Crystal & Space group & Functional & Formation energy [eV/atom] \\
\hline
TaSi$_5$C$_3$Ge$_3$ & P3m1 & GGA-PBE & 0.34 \\
ZrTi$_3$N$_4$Cl$_4$ & Cmm2 & vdW-DF-cx & -1.98 \\
magnesium metastannate & C2/m & GGA-PBE & -2.00 \\
Mn$_2$Co$_4$SnSb & R-3m & rVV10 & -0.05 \\
PdNiAuAg & Cm & SevenNet-l3i5 (machine-learned potential) & 0.04 \\
Hf$_2$WCrN$_2$ & P4mm & r²SCAN & -1.19 \\
Hg$_3$S$_2$Se & P-3m1 & LDA & -0.16 \\
GaAlSb2 & Pmc21 & r²SCAN & -0.23 \\